r2SCAN+rVV10 gives the etch step (*O)3Si(OH) + HF(g) + H2O(g) → (*O)3SiF + H2O(g) + H2O(g) (HF replacing OH, with H2O as the proton's relay) on amorphous SiO₂ with 1.4 × 10¹⁴ free OH groups/cm² (surface Si with pre-reaction bonds to O of 1.62, 1.64, 1.64 and 1.66 Å, of which the 1.62 Å one breaks, lateral cell area 1.45 nm²) (remark: this method missed its lab check on barriers; a lower adsorbed state, with the proton already passed, may exist; one patch of a glass that a learned potential made; one site of one small amorphous model; other bonds change too; the surface is metastable, as it has a lower form) an activation barrier (from the adsorbed state) of 0.69 eV. RPBE//r2SCAN+rVV10 gives the reaction H* + H* → H2(g) (recombinative desorption) with one atom from each of two neighbouring top atoms that aren't dimerised (SiH-H and SiH-H) on H-covered Si(001)-2×1, strained by +3.0% in its plane (2.51 nm² cell) (remark: r2SCAN+rVV10 missed its lab check on barriers; a lower path may exist) an activation barrier of 2.59 eV and a reverse barrier (from the adsorbed products) of 2.60 eV.